Computed values

Compound & Space group & System & Theory & Surface energy [J/m2] & measured \\
\hline
wurtzite GaAs & P63mc & (10-10) surface & r2SCAN & 0.61 & GaAs (F-43m): surface energy 0.76 J/m² ((110) face, fracture surface energy) \\
BeP$_{2}$O$_{6}$(010) slab & C2/m, #12 & - & r2SCAN+rVV10 & 0.53 & - \\
Mo$_{2}$Nb$_{7}$O$_{9}$(101) slab & P4/mmm, #123 & - & r2SCAN & 2.01 & - \\
SrLiP(10$\bar{1}$2) slab & P6$_{3}$/mmc, #194 & - & r2SCAN & 0.82 & - \\